First-principles data

Task: estimate the r²SCAN result for chalcopyrite AgTlSe$_2$.
Answer: E$_f$ -0.25 eV per atom

Task: estimate the PET-OMAD-S (machine-learned potential) result for orthorhombic Hf$_2$ZrTi$_3$Nb$_3$Ga$_3$ (Cmm2, orthorhombic).
Answer: Voigt–Reuss–Hill shear modulus 25.57 GPa, VRH-averaged elastic modulus E 71.45 GPa, highest Γ-point phonon frequency of the simulation cell 241.0 1/cm, alloy formation enthalpy from the P4mm parent compounds HfTiNbGa and ZrTiNbGa 0.019 meV per atom, Voigt-Reuss-Hill Poisson ratio ν$_{VRH}$ 0.397 and aggregate compressional wave velocity V$_P$ 4.188 km/s